Simulation summary

According to r2SCAN + spin-orbit coupling, TiIn3Y3S8 (space group R-3m) (remark: The undoped crystal's own electrons and holes change the coefficient by 10 μV/K or more up to 10¹⁹ per cm³ at 300 K, up to 10¹⁹ at 600 K and up to 10²⁰ at 900 K, and the second set's often at heavier doping and lower temperature too. Those values hang on the gap, and on giving electrons and holes the same relaxation time. r2SCAN usually makes a gap too narrow. HSE06 gives these bands a gap of 0.30 eV) has a undoped Seebeck coefficient with scattering by density of states (300 K) of 111 μV/K, a undoped Seebeck coefficient with scattering by density of states (600 K) of 107 μV/K and a undoped Seebeck coefficient with scattering by density of states (900 K) of 99 μV/K.
At the HSE06 + spin-orbit coupling level, OsHf (space group Pm-3m) shows a undoped Seebeck coefficient with scattering by density of states (300 K) of 3 μV/K, a undoped Seebeck coefficient with scattering by density of states (600 K) of 6 μV/K and a undoped Seebeck coefficient with scattering by density of states (900 K) of 9 μV/K.
According to HSE06 + spin-orbit coupling, As2Se3 (space group C2/m) has a undoped Seebeck coefficient with scattering by density of states (600 K) of -850 μV/K and a undoped Seebeck coefficient with scattering by density of states (900 K) of -561 μV/K.
According to HSE06 + spin-orbit coupling, Pb2Te3 (space group C2/c) has a undoped Seebeck coefficient with scattering by density of states (300 K) of -112 μV/K, a undoped Seebeck coefficient with scattering by density of states (600 K) of -147 μV/K and a undoped Seebeck coefficient with scattering by density of states (900 K) of -100 μV/K.
At the r2SCAN + spin-orbit coupling level, Ca2CdAs2 (space group Cmc21) shows a undoped Seebeck coefficient with scattering by density of states (900 K) of -494 μV/K.
According to r2SCAN + spin-orbit coupling, PtHoSb (space group F-43m) (remark: The undoped crystal's own electrons and holes change the coefficient by 10 μV/K or more up to 10¹⁹ per cm³ at 600 K and up to 10¹⁹ at 900 K, and the second set's often at heavier doping and lower temperature too. Those values hang on the gap, and on giving electrons and holes the same relaxation time. In the DFT code and without spin-orbit coupling, HSE06 gives these bands a gap of 0.74 eV) has a undoped Seebeck coefficient with scattering by density of states (300 K) of -241 μV/K, a undoped Seebeck coefficient with scattering by density of states (600 K) of -136 μV/K and a undoped Seebeck coefficient with scattering by density of states (900 K) of -97 μV/K.
According to r2SCAN + spin-orbit coupling, Sr2Ba3Si2N6 (space group C2/c) has a undoped Seebeck coefficient with scattering by density of states (900 K) of -899 μV/K.
At the HSE06 + spin-orbit coupling level, CuAu-ordered AlInAs2 shows a undoped Seebeck coefficient with scattering by density of states (900 K) of -798 μV/K.